{"compound": "AuPt4Y", "space_group": "F-43m", "method": "PBEsol + SOC", "T_c assuming an effective Coulomb repulsion μ* of 0.10 [K]": 2.6, "T_c assuming an effective Coulomb repulsion μ* of 0.16 [K]": 1.4}
{"compound": "Zn9Mg2Ca", "space_group": "R-3m", "method": "DFT (r2SCAN)", "T_c assuming an effective Coulomb repulsion μ* of 0.10 [K]": 0.33, "T_c assuming an effective Coulomb repulsion μ* of 0.16 [K]": 0.00}
{"compound": "PtBaSi3", "space_group": "I4mm", "method": "PBEsol + SOC", "T_c assuming an effective Coulomb repulsion μ* of 0.10 [K]": 1.9, "T_c assuming an effective Coulomb repulsion μ* of 0.16 [K]": 0.41}
{"compound": "In7Mg", "space_group": "Fm-3m", "method": "DFT (r2SCAN)", "T_c assuming an effective Coulomb repulsion μ* of 0.10 [K]": 3.8, "T_c assuming an effective Coulomb repulsion μ* of 0.16 [K]": 2.3}
{"compound": "Rh6MgP4", "space_group": "P-6m2", "method": "DFT (r2SCAN)", "T_c assuming an effective Coulomb repulsion μ* of 0.10 [K]": 2.0, "T_c assuming an effective Coulomb repulsion μ* of 0.16 [K]": 0.60}
{"compound": "NiAs-type ScTe", "method": "DFT (r2SCAN)", "T_c assuming an effective Coulomb repulsion μ* of 0.10 [K]": 0.20, "T_c assuming an effective Coulomb repulsion μ* of 0.16 [K]": 0.00}
{"compound": "SnCuLa", "space_group": "P63/mmc", "method": "DFT (r2SCAN)", "T_c assuming an effective Coulomb repulsion μ* of 0.10 [K]": 0.00, "T_c assuming an effective Coulomb repulsion μ* of 0.16 [K]": 0.00}
{"compound": "TaN", "space_group": "P-62m", "method": "PBEsol + SOC", "T_c assuming an effective Coulomb repulsion μ* of 0.10 [K]": 0.00, "T_c assuming an effective Coulomb repulsion μ* of 0.16 [K]": 0.00}
{"compound": "Cu4Hf3Si2", "space_group": "P-62m", "method": "PBEsol + SOC", "T_c assuming an effective Coulomb repulsion μ* of 0.10 [K]": 0.00, "T_c assuming an effective Coulomb repulsion μ* of 0.16 [K]": 0.00}
{"compound": "Nb3P", "space_group": "P42/n", "method": "DFT-PBEsol", "T_c assuming an effective Coulomb repulsion μ* of 0.10 [K]": 3.0, "T_c assuming an effective Coulomb repulsion μ* of 0.16 [K]": 0.97}
{"compound": "Zr2Sc2N3", "space_group": "C2/m", "method": "DFT (r2SCAN)", "T_c assuming an effective Coulomb repulsion μ* of 0.10 [K]": 0.25, "T_c assuming an effective Coulomb repulsion μ* of 0.16 [K]": 0.00}
{"compound": "Au3Hf", "space_group": "Pmmn", "method": "DFT (r2SCAN)", "T_c assuming an effective Coulomb repulsion μ* of 0.10 [K]": 0.32, "T_c assuming an effective Coulomb repulsion μ* of 0.16 [K]": 0.00}
{"compound": "Al4Ca", "space_group": "I4/mmm", "method": "DFT (r2SCAN)", "T_c assuming an effective Coulomb repulsion μ* of 0.10 [K]": 0.76, "T_c assuming an effective Coulomb repulsion μ* of 0.16 [K]": 0.13}
{"compound": "ZnRh2Ta", "space_group": "I4/mmm", "method": "DFT (r2SCAN)", "T_c assuming an effective Coulomb repulsion μ* of 0.10 [K]": 0.00, "T_c assuming an effective Coulomb repulsion μ* of 0.16 [K]": 0.00}
{"compound": "Al4RhLaSi2", "space_group": "P4/mmm", "method": "DFT (r2SCAN)", "T_c assuming an effective Coulomb repulsion μ* of 0.10 [K]": 1.5, "T_c assuming an effective Coulomb repulsion μ* of 0.16 [K]": 0.32}
{"compound": "Cu3BiSe4", "space_group": "I-42m", "method": "PBEsol + SOC", "T_c assuming an effective Coulomb repulsion μ* of 0.10 [K]": 0.90, "T_c assuming an effective Coulomb repulsion μ* of 0.16 [K]": 0.26}